Crystal; Space group; Method; G [GPa]; Young's modulus of elasticity [GPa]
Ti₂CSb; P6₃/mmc; DFT (r2SCAN); 51; 137
Rh₄Al₁₃; C2/m; DFT (r2SCAN); 66; 170
ordered Na₀.₇₅Li₀.₂₅; Immm; DFT (r2SCAN); 3; 9
Ac₂HgIn; Pmma; DFT (r2SCAN); 14; 39
TiTeS; P3̄m1; r²SCAN+rVV10; 24; 58
NaMgSb; P4/nmm; DFT (r2SCAN); 18; 44
Zn₈Ti₇TcN₁₆; P1; DFT (r2SCAN); 54; 145
anti-CdI2-type Ti₂O; -; r²SCAN+D4; 122; 305
SbSeS₅; P1; r²SCAN+rVV10; 5; 12
Hf₃Co₈Cu; Cmcm; DFT (r2SCAN); 66; 176
VSiO₃; C2/c; r²SCAN+U; 79; 202
Li₂Mg₃Si₂; R3m; DFT (r2SCAN); 44; 103